First-principles data

NH<sub>2</sub>/NH-terminated β-Si<sub>3</sub>N<sub>4</sub>(0001) with 6.0 NH<sub>2</sub> nm⁻² and 6.0 NH nm⁻², intact adsorbed AlMeCl2, surface coverage 0.67 nm⁻²
functional: r2SCAN on r2SCAN+rVV10 geometries
adsorbate-induced vacuum level shift relative to the adsorbate-free surface: 1.22 eV

Si(100)-(2×1), with one OH and one H on each dimer, and every OH on the same side of the row, band of the scissor of CH2 bonded to C and N (mixed with the antisymmetric deformation of CH3 bonded to C; antisymmetric deformation of CH3 bonded to N; 2 modes per cell) at the reacting site after the step O-H* + Hf(NEtMe)4 → O-Hf(NEtMe)3* + HNEtMe, 1.2 nm² cell
functional: rev-vdW-DF2
remark: not checked against measurements; the product may have lower forms
surface-normal component of the infrared intensity per cell: 0.5 km/mol

dried amorphous SiO<sub>2</sub> substrate with exposed, strained silicon sites and 1.4 × 10¹⁴ free OH groups per cm², N atom (in C3H8N; bonded to 2 C, and to Si of the surface) of reacted Zr(NEtMe)4 (split into C9H24N3Zr (on O and Si) and C3H8N (on Si)), surface coverage 0.69 nm⁻²
functional: r2SCAN on r2SCAN+rVV10 geometries
remark: one small patch, and a learned potential made the glass; the surface is metastable, as it has a lower form; other products may be lower
ground-state Bader charge of N: -1.57 e
net Bader charge of the core-ionized nitrogen atom, core-hole charge included: -1.33 e
Bader electrons gained by the adsorbate upon core-hole creation (overestimates the charge transfer): 0.12

Ru (0001), bare, reaction Hf(MeCp)2Me(OMe) → Hf(MeCp)2(OMe)* + Me* (Hf(MeCp)2Me(OMe) = methoxo(methyl)bis(methylcyclopentadienyl)hafnium) at a full inhibitor layer of bis(dimethylamino)dimethylsilane (bound by SiMe2(NMe2)2 → SiC6H17N2* + ½ H2; 1.9 per nm²), 1.57 nm² surface unit cell
functional: optB88-vdW//r2SCAN+rVV10
remark: not checked against measurements; a product has no bond to the surface, and might desorb; the inhibitors move aside, over an unknown barrier
adsorbed-product state energy with respect to the isolated reactants: 0.20 eV

reaction cyclo[CH2CH2CHCHCH]* → CpH* + H* on Si/Ti-terminated C54-TiSi2(131) (axes a < b < c)
functional: optB88-vdW//rev-vdW-DF2
remark: not checked against measurements
reaction energy E<sub>rxn</sub>, non-interacting separate adsorbates: 0.16 eV

amorphous InGaZnO4 of low density (4.75 g/cm³), O atom (bonded to 1 Ga and 2 Zn; 3.34 Å from the defect) at an O vacancy holding two H (charge +2; as one H on metal and a hydroxyl; the missing O was bonded to 1 In and 3 Zn; nearest metals Zn at 1.9 Å, In at 1.9 Å, Zn at 2.0 Å, Zn at 3.1 Å and Zn at 3.2 Å)
functional: HSE06 on r2SCAN geometries
remark: such values missed their lab check; a learned potential made the glass
nuclear quadrupole coupling constant C_Q of ¹⁷O: 4.99 MHz

clean (100)-oriented tungsten surface, one impact of a neutral 25 eV He atom, incidence ⊥ surface, two top-layer W atoms 1.46 and 1.59 Å off the incident axis, slab T = 0 K, depth from the top host atom (+ below, − above)
functional: r2SCAN molecular dynamics
remark: one trajectory, not a mean
instantaneous slab kinetic energy (t = 0.4 fs): 0.00 eV
instantaneous slab kinetic energy (t = 2.3 fs): 0.00 eV
instantaneous slab kinetic energy (t = 4.1 fs): 0.00 eV
instantaneous slab kinetic energy (t = 6.1 fs): 0.00 eV
instantaneous slab kinetic energy (t = 8 fs): 0.00 eV
instantaneous slab kinetic energy (t = 10.2 fs): 0.04 eV

gas-phase reaction YCp2(tBu) → YCp2 + tBu
functional: a collision-limit estimate on r2SCAN-D4//PBE0-D3(BJ)
remark: not checked against measurements
upper-bound log10 k(p→∞) at 200 °C, with k in s⁻¹: -3.2
upper-bound log10 k(p→∞) at 300 °C, with k in s⁻¹: 0.9
upper-bound log10 k(p→∞) at 400 °C, with k in s⁻¹: 3.8

SiHCH<sub>3</sub>(ads) on Cu(111)
functional: optB88-vdW//rev-vdW-DF2
remark: the same calculation in rev-vdW-DF2 missed its lab check
E<sub>form</sub> (ref. CH<sub>4</sub>(g), SiH<sub>4</sub>(g), H<sub>2</sub>(g)): 0.01 eV

AlH<sub>2</sub>(N(CH<sub>3</sub>)<sub>2</sub>) adsorbed on Al/Sc-terminated Al<sub>3</sub>Sc(111)
functional: RPBE//rev-vdW-DF2
remark: the same calculation in rev-vdW-DF2 missed its lab check
adsorption energy, with more negative values meaning stronger binding: -1.10 eV
formation energy referenced to solid Al and gas-phase CH<sub>4</sub>, NH<sub>3</sub> and H<sub>2</sub>: 1.67 eV

I–Cs pair (neutral atoms, isolated), ΔE = E<sub>pair</sub> − ΣE_atom, lowest electronic state identified
functional: scalar-relativistic r2SCAN
remark: not checked against measurements
interaction energy ΔE<sub>int</sub> at 0.35 Å: 10341.3 eV
interaction energy ΔE<sub>int</sub> at 0.4 Å: 7216.5 eV
interaction energy ΔE<sub>int</sub> at 0.45 Å: 5174.1 eV
interaction energy ΔE<sub>int</sub> at 0.5 Å: 3801.5 eV
interaction energy ΔE<sub>int</sub> at 0.6 Å: 2102.4 eV
interaction energy ΔE<sub>int</sub> at 0.7 Å: 1272.0 eV

reaction Nb(N(CH3)2)5(g) + 4 SiH3Cl(g) → NbSi2(s) + 5 CH3NCH2(g) + 2 SiCl2(g) + 17/2 H2(g)
functional: CCSD(T) with measured sublimation enthalpies and rev-vdW-DF2's formation energy of the solid
reaction enthalpy ΔH at T = 298 K: 6.19 eV

one Na atom on free-standing monolayer h-BN with a four-atom hole (one B and its three neighbours)
functional: r2SCAN+rVV10
remark: this method missed its lab check
binding energy at the most stable site, relative to the free atom (positive = bound): 0.72 eV
saddle-point energy for permeation relative to the free atom: -0.24 eV
formation energy at the most stable site, referenced to bulk Na: 0.41 eV
E<sub>f</sub> of the penetration transition state (μ_Na = bulk Na): 0.89 eV
energy of the most strongly bound site measured from the adatom state on the pristine sheet: -0.59 eV
relative energy of the pass-through transition state (zero: adatom on pristine sheet): -0.10 eV

MgO
functional: DD-PBE0 on r2SCAN+rVV10 geometries
theoretical bandgap: 8.1 eV
lab value: band gap = 7.8 eV (rock-salt, approximate)

the gas-phase reaction SnEt2 → SnHEt + C2H4
functional: transition-state theory on ωB97M(2)//PBE0-D3(BJ)
remark: not checked against measurements; the saddle lies below the separated products
common logarithm of the unimolecular rate coefficient in the high-pressure limit (s⁻¹), 200 °C: 3.2
common logarithm of the unimolecular rate coefficient in the high-pressure limit (s⁻¹), 300 °C: 5.0
common logarithm of the unimolecular rate coefficient in the high-pressure limit (s⁻¹), 400 °C: 6.3

amorphous multicomponent oxide with In, Ga and Zn cations in a mole ratio of 4:2:3, O atom (of a hydroxyl; neighbours Zn at 1.98 Å (which has 4 O), Zn at 2.05 Å (4 O), Zn at 2.06 Å (4 O); H at 0.989 Å; 0.99 Å from the defect) at interstitial H (charge +1; as a hydroxyl; nearest metals Zn at 2.3 Å, Zn at 2.4 Å, Zn at 2.8 Å, In at 2.9 Å and Zn at 2.9 Å), broadening of 1 eV, energy axis shifted so the ZnO peak matches experiment
functional: LAK with a full core hole on r2SCAN geometries
remark: such values missed their lab check; a learned potential made the glass
O K-edge absorption onset at a cross section of 0.25 Mb: 533.95 eV
centroid energy of the O K-edge absorption spectrum between 528 and 548 eV: 539.61 eV
O K-edge NEXAFS peak position (1st of 3): 536.3 eV
position of the 2nd of 3 oxygen K-edge absorption peaks: 538.8 eV
energy of the 3rd of 3 absorption maxima at the oxygen K edge: 544.0 eV

NiO(Me-amd) adsorbed on Ni(111), Me-amd: N,N'-dimethylacetamidinate
functional: optB88-vdW//rev-vdW-DF2
remark: the same calculation in rev-vdW-DF2 missed its lab check
formation energy (reference states: Ni(s), CH<sub>4</sub>(g), NH<sub>3</sub>(g), H<sub>2</sub>O(g), H<sub>2</sub>(g)): 3.62 eV

orthorhombic LaSn<sub>2</sub> (Cmmm, orthorhombic), r²SCAN geometry, a < c < b setting
functional: PBEsol + Boltzmann transport with a constant mean free path
remark: not checked against measurements
relative resistivity change in a transverse magnetic field (orbital effect, averaged over three axes, B times mean free path of 100 T nm): 2.8 %
relative resistivity change in a transverse magnetic field (orbital effect, averaged over three axes, B times mean free path of 1000 T nm): 56 %
longitudinal orbital MR (three-axis average, field × mean free path = 100 T nm): 1.3 %
longitudinal orbital MR (three-axis average, field × mean free path = 1000 T nm): 18 %

interstitial molecular O<sub>2</sub> in amorphous indium zinc oxide (In:Zn = 5:1), charge -2, as a peroxide ion, with O bonded to Zn at 1.97 Å, In at 2.44 Å, and O bonded to Zn at 1.97 Å, In at 2.29 Å
functional: r2SCAN
remark: a learned potential made the glass; in a larger cell the conduction band may take its electrons
bond distance R_O–O: 1.503 Å
highest harmonic frequency from a partial Hessian of the defect atoms only: 827 1/cm
avg. Bader charge per atom of that O: -0.71 e

gas-phase reaction HfBr → Hf + Br
functional: PBE0-D3(BJ)
remark: not checked against measurements; spin-orbit coupling is treated only roughly
bond dissociation enthalpy (BDE) at 298 K: 395.1 kJ/mol
ΔS(298 K, 1 bar) for the reaction: 93 J/(mol K)

H-terminated 4H-SiC(000-1) with bilayer steps, reaction CH4(g) + H* → CH3* + H2(g) (exchange with a surface group; the two bonds swap partners) at a surface Si atom at a step's edge, surface cell area 2.62 nm²
functional: transition-state theory on rev-vdW-DF2//r2SCAN+rVV10
remark: not checked against measurements
base-10 logarithm of the per-site rate (s⁻¹, per free site) of barrier crossing from the gas at 1 Torr and 1100 °C: -8.4
base-10 logarithm of the per-site rate (s⁻¹, per free site) of barrier crossing from the gas at 1 Torr and 1350 °C: -6.4
base-10 logarithm of the per-site rate (s⁻¹, per free site) of barrier crossing from the gas at 1 Torr and 1600 °C: -5.0

amorphous In-Ga-O with In:Ga = 1:2, O atom (bonded to 3 Ga; 2.94 Å from the defect) at an O vacancy holding one H (charge +1; as H on metal; the missing O was bonded to 2 In and 1 Ga; nearest metals Ga at 1.9 Å, In at 2.2 Å, In at 2.4 Å, Ga at 3.0 Å and Ga at 3.4 Å)
functional: LAK on r2SCAN geometries
remark: such values missed their lab check; a learned potential made the glass
nuclear quadrupole coupling constant C_Q of ¹⁷O: 5.92 MHz

gas-phase ion-pair formation e⁻ + Ru(allyl)(CO)3 → Ru(CO)3⁻ + allyl⁺ + e⁻
functional: B2GP-PLYP-D3(BJ)//ωB97X-D3(BJ)
remark: not checked against measurements
E<sub>th</sub> (thermochemical, 0 K): 8.65 eV

a-HfSiO<sub>4</sub>, reaction Hf-O + H2O → Hf-OH + H-O of one molecule with one Hf-O bond, bond with min. E<sub>TS</sub> among those tested
functional: r2SCAN on r2SCAN+rVV10 geometries
remark: barely checked against measurements; a learned potential made the glass; probably about 0.2 eV too low, to judge by coupled cluster on molecules; the search is unsure in glasses with a metal; the molecule may have easier ways to react; the attacked bond doesn't fully break
energy barrier relative to the most stable pre-reaction complex at the bond: 0.47 eV

bare monoclinic ZrO2(-111), reaction Zr(Me2amd)* + H(Me2amd)(g) → Zr(Me2amd)2* + H* (on O) (Me2amd = N,N'-dimethylacetamidinate) at a top Zr atom (originally bonded to 6 O), 1.33 nm² cell
functional: RPBE//r2SCAN+rVV10
remark: not checked against measurements; a state may be metastable
reaction energy of ligand uptake: 1.01 eV

formation of [Co(HPO<sub>4</sub>)(H<sub>2</sub>O)<sub>5</sub>]⁺ and H<sub>2</sub>O from [Co(H<sub>2</sub>O)<sub>6</sub>]³⁺ and HPO<sub>4</sub>²⁻ in aqueous solution, ligand, in any protonation state: phosphate
functional: r2SCAN-D4/SMD//B3LYP-D4 with no outer waters
remark: the same calculation in ωB97M-V/SMD missed its lab check; the method's mean absolute error on like measurements is 8.8 log units
base-10 logarithm of the binding constant K at 25 °C: 29.0

orthorhombic Hf0.5Zr0.5O2(100) on amorphous SiO2, Zr atom (bonded to 6 O at 1.97 to 2.25 Å; 2.4 Å from the defect's centre; 1.1 Å into the orthorhombic Hf0.5Zr0.5O2 from the interface) at an O vacancy (charge +2; 0.3 Å into the orthorhombic Hf0.5Zr0.5O2 from the interface) in a stack
functional: HSE06 ΔSCF
remark: atoms' shifts narrowly missed their lab check; one small model of the interface; the alloy is an ordered stand-in; includes a wider rearrangement of the stack; atoms move off their sites; the defect has rebonded away from its first site
core-level Zr 3d binding-energy shift (relative to the mean line inside the orthorhombic Hf0.5Zr0.5O2 without the defect): 0.54 eV

acid hydrolysis of the Sc–O bond in the Sc<sub>2</sub>O<sub>3</sub> cluster model Sc(OH)<sub>2</sub>(H<sub>2</sub>O)-OSc(OH)<sub>2</sub>(H<sub>2</sub>O) by aqueous H<sub>3</sub>O⁺, 3 extra explicit H2O, [etchant] = 1 M, hydrolysis pathway
functional: ωB97M-V/C-PCM//B3LYP-D4
remark: this method missed its lab check; the change with temperature is unreliable; the metal has fewer neighbors than in many solids, so may react far more easily than its film; the metal may hold too few waters; ωB97M-V's barriers on metals are below measured ones; forms with a further bridge, which can be much lower, were left out
log10 of the Eyring rate constant per bond (s⁻¹) at 80 °C and 1 M etchant: 0.7
log10 of the Eyring rate constant per bond (s⁻¹) at 160 °C and 1 M etchant: 2.5

hexafluorobutadiene adsorbed on hydroxylated wurtzite ZnO(10-10), with 3.0 terminal OH, 3.0 bridging OH and 3.0 H2O per nm², undissociated, 0.75 molecules/nm²
functional: ωB97M-V//r2SCAN+rVV10
remark: not checked against measurements; at best metastable, as a reacted form is lower in r2SCAN+rVV10
E<sub>ad</sub> (negative values indicate attraction to the surface): -0.51 eV

corundum (Al<sub>2</sub>O<sub>3</sub>), complex formed by a H interstitial and F at the O position, charge 0, C1 symmetry, local vibrational mode: the highest of 3
functional: RPBE at r2SCAN's lattice
ω<sub>harm</sub> (80-site cell, 1 k-point): 1788 1/cm

free-standing (0001) film of 8 cation layers cut from layered hexagonal (P63/mmc) GaN, Miller indices referred to a 3.3 × 3.3 × 4.7 Å cell, clean surface
functional: PBEsol on r2SCAN+rVV10 geometries
remark: not checked against measurements
E<sub>surf</sub> (mean of both faces): 0.4 J/m2
ΔE vs. bulk WZ (P63mc): 529.8 meV per cation
energy of the crystal that it was cut from relative to the bulk wurtzite (P63mc) phase: 470.8 meV per cation
absolute electrostatic potential energy difference between the vacuum regions on either side of the slab: 0.00 eV

gas-phase ion-pair formation e⁻ + SiMe2Cl2 → SiMeCl2⁺ + CH3⁻ + e⁻
functional: PBE0-D3(BJ)//ωB97X-D3(BJ)
remark: not checked against measurements
E<sub>th</sub> (thermochemical, 0 K): 11.23 eV